Calculated properties

[r2SCAN] BaSr2Pb3SeS5 (Cm): reciprocal of the direction-averaged inverse hole effective mass = 0.404 m_0, largest normal-mode wavenumber at the simulation cell's Brillouin-zone center = 232.3 cm-1, energy of mixing ΔE_mix (reference states: BaSr2Pb3S6 and BaSr2Pb3Se6, both in space group C2/m) = 4.072 meV atom⁻¹
[HSE06+D3(BJ)] TiPtSSe3 (P3m1), lattice parameters set to ZrPtSSe3 values: calculated band gap E_g = 0.51 eV
[AM05] CaGeO3 (Cmcm), on the lattice of CaSnO3: calculated E_g^dir = 1.412 eV
[r2SCAN] AgBO2 (C2/m): calculated band gap E_g = 2.04 eV